Formula, Case, Method, Remark, Si-H distance at the transition state (a bond that the reaction forms) [Å]
"Si0.5Ge0.5(100)-(2×1), with one Cl on each dimer atom", "etch step H(g) → H (on the site's neighbour Si), with the surface's Si-Si parted (the first reaction of H• near the Ge-Si back bond of (*Ge)(*Si)(*SiCl)GeCl), near the site: one Si that starts bonded to Si at 2.35, Si at 2.37, Si at 2.38 and Ge at 2.41 Å, 1.22 nm² cell", r2SCAN+rVV10, one random arrangement of the alloy; the saddle may be that of another motion, 4.21